Computed values

Cu4 Hf1 Y1 Zr6 (No. 107) | DFT (PBEsol) | formation energy -0.11 eV per atom
GaScN2 (P-3m1) | HLE16 | electron effective mass 0.28 electron masses
Br1 I1 Sn1 (No. 62), +1.5% equibiaxial strain in (001), other strain components zero | GW (G₀W₀@HSE06) | calculated smallest direct gap 3.682 eV
C6Al2Cl10N2S4 (P-1), -1% uniaxial strain along [001] | rVV10 | hole mass (harmonic mean over directions) 2.452 m_e | energy relative to the unstrained cell 0.061 meV/atom | uniaxial stress, positive in tension -0.063 GPa